Computed values

## C30H25BBr3N6Tl in R3
r2SCAN+rVV10 results
thallium 6s occupation number per atom: 1.9
VBM-referenced center of mass of the occupied Tl 6s partial DOS: -3.07 eV
thallium 6p occupation number per atom: 0.7
VBM-referenced center of mass of the occupied Tl 6p partial DOS: -2.06 eV
boron 2p occupation number per atom: 1.8
VBM-referenced center of mass of the occupied B 2p partial DOS: -4.78 eV

## LaAu2GeSi in I4mm
r2SCAN results
remark: metallic, and in good metals electrons carry most of the heat
bulk/shear modulus ratio: 2.28
longitudinal elastic wave velocity (vl): 4.03 km/s
transverse sound velocity: 2.12 km/s
vm: 2.37 km/s
θD: 259 K
κL,min: 0.62 W/m·K

## Y3Ga2Al in Pnma
r2SCAN results
shortest Ga–Al distance: 2.58 angstrom
shortest Y–Al distance: 2.98 angstrom
shortest Y–Ga distance: 2.98 angstrom

## Cs2ZrAs2 in Ibam
r2SCAN+rVV10 results
remark: elastically unstable
stiffness matrix element C11: 28.3 GPa
stiffness matrix element C12: 17.5 GPa
stiffness matrix element C13: 12.0 GPa
stiffness matrix element C22: 35.2 GPa
stiffness matrix element C23: 8.3 GPa
stiffness matrix element C33: 61.8 GPa